DFT results

[HSE06 on r²SCAN geometries] elemental silicon (Fd-3m), interstitial Au at the Frank partial of interstitial type, Burgers vector 1/3⟨111⟩, line along ⟨110⟩, fault plane (111), core structure: 5/7 ring, with every atom fourfold, one defect per 15.4 Å of line (remark: not checked against measurements): ground-state charge of the core-segregated defect with E_F at the middle of the band gap = 1 e, stable q (bulk site, E_F − E_V = E_g/2) = 1 e, (+1/0) transition level above the bulk valence band maximum for the defect at the dislocation core = 0.58 eV, bulk defect level (+1/-1) above E_v = 0.95 eV